Computed values

PBEsol gives AgInTe₂ chalcopyrite an E_f of -0.22 eV per atom. As measured, AgInTe2 (I-42d) has a formation enthalpy of -123 kJ/mol.
r2SCAN predicts that ScSe [Fm-3m] (on the lattice of ScS) has a DOS near E_F (about ±0.2 eV) of 0.482 states/eV per atom, a Fermi-surface average of v_F of 7.833 10⁵ m/s, a modulus of rigidity (Hill average) of 64.20 GPa, a VRH-averaged elastic modulus E of 169.2 GPa, an elastic stiffness constant C11 of 377.7 GPa and an elastic stiffness constant C12 of 43.59 GPa.
r2SCAN gives TiMo₂CN₂ [P6̄m2] a ρ(300 K) of 31.0 uOhm cm.
PBEsol gives beta-NaN₃ a lowest zone-center optical phonon frequency (negative if imaginary) of 126.8 cm^-1, a mean clamped-ion dielectric constant of 2.347, a long-wavelength index of refraction (isotropic average) of 1.532 and a birefringence (n_e − n_o) of 0.429. In experiments on NaN3 (R-3m), the electronic permittivity is 2.2, the refractive index is 1.52 (along c) and the size of the birefringence is 0.36 (at 589 nm).
r2SCAN gives TaWMoAl [F4̄3m] a lowest zone-center optical phonon frequency (negative if imaginary) of 103.8 cm^-1.
LDA gives KLaO₂ [R3̄m] a compression modulus of 79 GPa.
SCAN predicts that GaP (constrained to the AlP lattice) has an electron effective mass of 0.30 mₑ. Measurements on unstrained GaP (F-43m) find an electron mass of 0.35 m_e (298 K).
PET-OMAD-S (machine-learned potential) predicts that TiSiSe [P4/nmm] (remark: without LO-TO splitting) has a highest-frequency Γ mode without LO–TO splitting of 405 cm^-1.